DFT results

DFT (PBEsol) predicts that monoclinic HfMoN2Ti2 [No. 5] has a density of states within about 0.4 eV of the Fermi level of 0.587 states/eV per atom.
DFT (PBE) predicts that orthorhombic FeNi2Pt [No. 47] has a density of states within about 0.2 eV of the Fermi level of 1.018 states/eV per atom, a mean Fermi velocity of 2.777 10⁵ m/s, a spin polarisation near the Fermi level of -53.14 % and a largest spin moment on one atom of 2.807 μB.